4-atom Ti cluster on CH3-covered Si(111) with full coverage of one CH3 on each top-layer Si atom, lowest form found, unreacted with the surface; r2SCAN+rVV10 (remark: this method missed its lab check; a much lower form may have been missed; rests on an intact structure that is metastable against reacting with the surface); energy per atom above the bulk-metal reference 2.85 eV; average energy per atom needed to remove all atoms of the cluster from the surface to vacuum as free atoms 2.03 eV; energy required to break up into separate 2- and 2-atom clusters on the surface 1.28 eV
Rh_6 cluster on α-cristobalite SiO2(101) with 4.9 Si-CH3 groups per nm², lowest form found, unreacted with the surface; r2SCAN+rVV10 (remark: this method missed its lab check; rests on an intact structure that is metastable against reacting with the surface); energy per atom above the bulk-metal reference 2.67 eV; average energy per atom needed to remove all atoms of the cluster from the surface to vacuum as free atoms 3.12 eV; energy required to break up into separate 4- and 2-atom clusters on the surface 3.69 eV; energy required to break up into separate 3- and 3-atom clusters on the surface 4.69 eV
6-atom tungsten cluster on an unsupported MoS2 monolayer with one out of 16 upper-layer S atoms missing, lowest form found, unreacted with the surface; rev-vdW-DF2 (remark: the same calculation in r2SCAN+rVV10 missed its lab check); energy per atom above the bulk-metal reference 2.62 eV; average energy per atom needed to remove all atoms of the cluster from the surface to vacuum as free atoms 6.11 eV
6-atom W cluster on TiN(111), with a full layer of O in the places of the next N, and H on one O in three, lowest form found, unreacted with the surface; RPBE (remark: the same calculation in r2SCAN+rVV10 missed its lab check; a larger cell may hold a lower, longer shape; rests on an intact structure that is metastable against reacting with the surface; an idealized termination); energy per atom above the bulk-metal reference 2.88 eV; average energy per atom needed to remove all atoms of the cluster from the surface to vacuum as free atoms 4.78 eV; energy required to break up into separate 4- and 2-atom clusters on the surface 6.30 eV; energy required to break up into separate 3- and 3-atom clusters on the surface 6.55 eV
4-atom W cluster on the bare m-HfO2(-111) surface, lowest form found, unreacted with the surface; r2SCAN+rVV10 (remark: this method missed its lab check); energy per atom above the bulk-metal reference 3.24 eV; average energy per atom needed to remove all atoms of the cluster from the surface to vacuum as free atoms 5.11 eV